Calculated properties

Calculations on orthorhombic intermetallic CaMg<sub>2</sub>Ir (space group Cmcm) with r2SCAN+SOC yield a density of states within about 0.4 eV of the Fermi energy of 0.425 states/eV per atom.
Calculations on a Pb-on-Mo substitution in D019 MoIr<sub>3</sub> (1 out of 6) with OFR2 yield a density of states within about 0.4 eV of the Fermi energy of 0.567 states/eV per atom.
Calculations on a neutral Ba vacancy (site 1 of 2) in rhombohedral intermetallic Ba<sub>6</sub>PtAu<sub>2</sub>Zn (space group R3) (30-atom supercell) with r2SCAN yield a density of states within about 0.4 eV of the Fermi energy of 0.755 states/eV per atom.
With r2SCAN, we obtain for tetragonal intermetallic Ti<sub>2</sub>Ga<sub>5</sub> (space group P4/mbm) a density of states within about 0.4 eV of the Fermi energy of 0.518 states/eV per atom.
With optB86b-vdW, we obtain for monoclinic intermetallic Ti<sub>2</sub>Nb<sub>4</sub>Ni<sub>9</sub> (space group Cm) a density of states within about 0.4 eV of the Fermi energy of 0.989 states/eV per atom.
Calculations on an I-on-Te substitution in hexagonal scandium copper telluride (Sc<sub>6</sub>CuTe<sub>2</sub>) (space group P-62m) (1 out of 6) with r2SCAN yield a density of states within about 0.4 eV of the Fermi energy of 0.972 states/eV per atom.
Calculations on orthorhombic barium palladium zinc antimonide (BaPdZnSb<sub>2</sub>) (space group Cmme) with PBEsol yield a density of states within about 0.4 eV of the Fermi energy of 0.295 states/eV per atom.
Calculations on a Ge-on-Si substitution (next to 7 Hf, 1 Ni and 1 Si) in monoclinic hafnium nickel silicide (Hf<sub>3</sub>NiSi<sub>3</sub>) (space group C2/m) (1 out of 18) with PBEsol yield a density of states within about 0.4 eV of the Fermi energy of 0.442 states/eV per atom.